Simulation summary

- VTiC₂ (R3̄m, #166), dilute limit of Si doping: DFT-r2SCAN solution energy of Si on the C site 3.44 eV, C-site substitutional solution enthalpy of Si at solute saturation 4.03 eV, Si_C defect relaxation volume ΔV_rel 11.0 Å³
- HfDy₃N₄ (Cmmm, #65): DFT-r2SCAN (remark: 4f moments left out) magnetization M 0.00 μB/atom